First-principles data

With SevenNet-l3i5 (machine-learned potential), we obtain for the neutral Ti vacancy (site 1 of 3) in orthorhombic ordered Zr0.5Ti0.5N (Amm2, No. 38) (24-atom cell, μ_i = μ_i(pure element)) a formation energy E_f of 3.0 eV. With rev-vdW-DF2, we obtain for monoclinic MoWS3Te (Pm, No. 6) a harmonic mean of the directional hole effective masses of 0.965 m_0, an arithmetic mean of the Voigt and Reuss shear moduli of 34.17 GPa, a modulus of elasticity (Hill average) of 83.60 GPa and a ν_H of 0.223. With PBE, we obtain for tetragonal lanthanum ruthenium silicide LaRuSi3 (100) (I4mm, No. 107) (film 8.5 angstroms in thickness) a N(E) within ~0.2 eV of E_F of 0.462 states/eV per atom. With r2SCAN, we obtain for Bi substituting for Hg (site 1 of 4) in Hg4Se3Te (P3m1) (1 in 16) a substitution energy E_sub of 0.8 eV. With HSEsol, we obtain for tetragonal rubidium copper telluride RbCuTe (100) (P4/nmm, No. 129) (film 7.1 angstroms in thickness) a calculated smallest direct gap of 1.728 eV. Calculations on rhombohedral ordered Mg0.5Cd0.5Te (11-20) (R3m, No. 160) (film 9.3 angstroms in thickness) with PBEsol yield a calculated smallest direct gap of 2.024 eV. With PW91, we obtain for a neutral O interstitial in orthorhombic hafnium germanate (Cmmm, No. 65) (24-atom supercell) a calculated largest eigenvalue gap in the neighborhood of the Fermi level of 2.189 eV and a calculated E_LUMO − E_HOMO of 2.189 eV. With PBE, we obtain for SrPd4Pt (Cmmm) a calculated E_g of 0.0 eV.